DFT results

Crystal	Space group	Case	Theory	Result
TiWC	Pmn21	-	LDA	calculated band gap 0.00 eV
SrGa<sub>2</sub>Te<sub>4</sub> (strontium gallium telluride)	Cccm	-	MS0	energy of formation -0.79 eV per atom
InMnGaF<sub>6</sub> (indium manganese gallium fluoride)	P312	-	PBEsol0	bulk modulus 38 GPa
SrAl<sub>2</sub>Te<sub>4</sub> (strontium aluminum telluride)	I422	-	DD-RSH-CAM	calculated band gap 2.37 eV
HfVPd2Si4	P4/mmm	-	PBEsol	lowest optical phonon at the zone centre (negative if imaginary) 68.38 cm⁻¹
WSe3	Pm-3m	+1.6% biaxial strain in the (001) plane	SOGGA11	volume 31.0 Å³ per atom
SrTlO6I	P312	-	SevenNet-0+D3(BJ) (machine-learned potential)	volume 15.4 Å³ per atom
AlNi<sub>3</sub>Pt<sub>4</sub> intermetallic	I4/mmm	-	EAM (force field)	volume 13.3 Å³ per atom